HSE06 ΔSCF on r2SCAN+rVV10 geometries gives a surface Ge atom (bonded to 3 Ge, and to C of the adsorbate; 0.7 Å below the adsorbate-free surface's top heavy atom) beside reacted W(CO)6 (split into C5O5W (on Ge) and CO (on Ge)) on clean (100) surface of germanium with p(2×2) ordering of buckled dimers (at a coverage of 0.78/nm²) (remark: its lab check passed, but had no case like this; a 3p hole stands in for the 3d one; other products may be lower) a core-level Ge 3d5/2 binding energy (from the vacuum level of the adsorbate-free surface, calibrated to one measured line) of 34.47 eV and a core-level Ge 3d5/2 binding-energy shift (relative to the substrate's own line) of 0.65 eV.